Simulation summary

| compound | case | method | remark | result |
|---|---|---|---|---|
| bare ruthenium(0001) | reaction Mo(C6H6)2 → C12H11Mo* + H* (by C-H scission), surface cell area 1.01 nm² | optB88-vdW//r2SCAN+rVV10 | r2SCAN+rVV10 missed its lab check on barriers; crowded by its periodic images; the adsorbed molecule has a nearly broken bond | ΔE‡ (from the adsorbed state) 1.15 eV |
| non-crystalline InGaZnO4 formed by cooling at 270 kelvin per picosecond | Zn atom (bonded to 4 O; 3.74 Å from the defect) at interstitial H (charge -1; as a hydroxyl; nearest metals Ga at 2.2 Å, Ga at 2.3 Å, Ga at 2.6 Å, Zn at 2.7 Å and Ga at 2.8 Å) | r2SCAN | such values missed their lab check; a learned potential made the glass; metals trap two of the electrons, and in HSE06 such forms are almost never as stable as charge +1; includes a lasting rearrangement of the glass | ⁶⁷Zn quadrupole coupling C_Q (eQV_zz/h) 13.3 MHz; asymmetry ηQ of the quadrupole coupling tensor 0.45 |
| wurtzite GaN:Zr with 12.5% cation-site substitution and 4.17% of cation sites vacant for charge compensation | zero pressure, single Ga40Zr6N48 SQS realization, uniform (no nucleation or domain walls) switching through the layered hexagonal structure | LDA | not checked against measurements | polarisation switching barrier 304.3 meV per formula unit; ΔE(reversed − initial), same dopant site occupancy 3.4 meV per formula unit; Ps = ΔP/2 along the c axis 122.4 μC/cm² |
| gaseous CI⁺ | singlet, cation of: iodomethylidyne radical | ωB97X-D3(BJ) | - | C–I interatomic distance 1.886 Å |
| wurtzite AlN(0001) capacitor with short-circuited W(110) electrodes | 10 cation planes thick, bcc W strained to fit the film, abrupt single-domain model, at the interface that the polarization points away from | r2SCAN+rVV10 | not checked against measurements | number of contacts per unit area between film N and electrode W atoms 21.6 per nm²; minimum N(film)–W(electrode) interatomic distance d_min 2.15 Å; average length of interfacial contacts between N atoms of the film and W atoms of the electrode 2.39 Å; number of contacts per unit area between film Al and electrode W atoms 24.0 per nm²; minimum Al(film)–W(electrode) interatomic distance d_min 2.73 Å; average length of interfacial contacts between Al atoms of the film and W atoms of the electrode 3.00 Å |
| dissociation of adsorbed SiHF3 into adsorbed SiF3 and H on W(110) | - | r2SCAN+rVV10//rev-vdW-DF2 | not checked against measurements | reaction energy relative to isolated adsorbed species, without coadsorbate interactions -1.93 eV |
| mono-H-terminated Si(111), one H per top-layer Si | etch step (*Si)SiH2(OH) + HF(g) + H2O(g) → *SiH + H2O(g) + SiH2F(OH)(g) (HF breaking the last Si-Si back bond, with H2O as the proton's relay), 1.15 nm² supercell | ωB97M-V//r2SCAN+rVV10 with a CCSD(T) cluster correction | r2SCAN+rVV10 missed its lab check on barriers | ΔE‡ relative to the adsorbed state 1.52 eV; apparent activation barrier relative to the separated reactants 0.68 eV; reverse barrier height referenced to the adsorbed products 2.38 eV |
| tellurobismuthite (Bi2Te3) | Cl on the Te site, substitutional 3a site bonded to 6 Bi, mean bond length at the site 3.27 Å, atoms exchanged with the pure elemental phases | r2SCAN+rVV10 with HSE06 band edges | not checked against measurements | ΔHf (EF = E_VBM + Eg/2) -1.16 eV; lowest-formation-energy charge state at midgap 1 e |
| IrOCl⁺ formation from gas-phase IrO2Cl (e⁻ + IrO2Cl → IrOCl⁺ + O + 2e⁻) | - | B2GP-PLYP-D3(BJ)//ωB97X-D3(BJ) | not checked against measurements; spin-contaminated | Eth (thermochemical, 0 K) 15.25 eV |
| SiCl_ads → Cl_ads + Si_ads on tetragonal-phase MoSi2(112), Si-terminated | - | rev-vdW-DF2 | the saddle has no imaginary mode on a rigid slab; the saddle is mainly another motion than the bond's breaking | length of the breaking Si-Cl bond in the transition state 2.22 Å; net Bader charge on the adsorbate in the activated complex -0.16 e; ΔZPE‡ (forward) -0.02 eV |
| reaction SiH2I2* → SiH2I* + I* on Si-terminated PtSi(011) (axes b < a < c) precovered with 6.3 Cl per nm² | supercell area of 1.58 nm² | harmonic transition-state theory on RPBE//rev-vdW-DF2 | the surface itself rearranges; the barrier may be too high, as the path starts above the reactants' lowest state; the layer rearranges into a higher form than its reference, and a lower one may exist | log10 of the reverse reaction rate per site in s⁻¹ at unit coverages and 300 °C 3.5 |
| ReF2⁺ formation from gas-phase ReOF2 (e⁻ + ReOF2 → ReF2⁺ + O + 2e⁻) | - | B2GP-PLYP-D3(BJ)//ωB97X-D3(BJ) | not checked against measurements | Eth (thermochemical, 0 K) 16.15 eV |
| amorphous HfO2 with 6.7 OH/nm² | reaction O-H* + Ru(EtCp)2 → O-Ru(EtCp)* + EtCpH (Ru(EtCp)2 = bis(ethylcyclopentadienyl)ruthenium) at a full inhibitor layer of 3-hexyne (bound by hexyne + H* → C6H11*; 2.5 per nm²), less one molecule per cell,, surface cell area 1.19 nm² | rev-vdW-DF2//r2SCAN+rVV10 | not checked against measurements; one patch of a glass that a learned potential made | reaction energy to the adsorbed products, relative to the separated reactants 1.49 eV; ΔEr for non-interacting reactants going to non-interacting products 1.94 eV |
| tetragonal SrTiO3 | Sr vacancy, charge -2, atom: Sr with 12 O at 2.66 to 2.90 Å, 3.9 Å from the defect | HSE06 ΔSCF on r2SCAN geometries | such values missed their lab check, which had only other elements | change in strontium 3d binding energy from its perfect-crystal value 0.12 eV |
| N DB with two Si back bonds and one Ga back bond near the Si3N4/GaN interfaces on the polar faces | 1.3 Å into the amorphous Si3N4 from interface 1, the Ga face, (0001), of GaN against Si3N4, total charge +1, reaction: N-H + H on an anion → bare N + H2 | r2SCAN + harmonic transition-state theory | one path at one site in one model; more than one step, with one saddle converged; a lower spin state wasn't relaxed; no saddle lies above both ends; only H's modes are counted, with one too many at the saddle; no tunnelling; not checked against measurements | forward kinetic isotope effect, kH/kD, at 125 °C 5.2; forward kinetic isotope effect, kH/kD, at 400 °C 2.2 |
| amorphous indium-zinc oxide (1:3 In:Zn) | O atom (bonded to 3 In and 1 Zn; 3.33 Å from the defect) at interstitial H (charge +1; as a hydroxyl; nearest metals Zn at 2.5 Å, Zn at 2.5 Å, Zn at 2.5 Å, Zn at 2.6 Å and Zn at 2.7 Å) | HSE06 on r2SCAN geometries | such values missed their lab check; a learned potential made the glass | ¹⁷O QCC (C_Q) -2.16 MHz |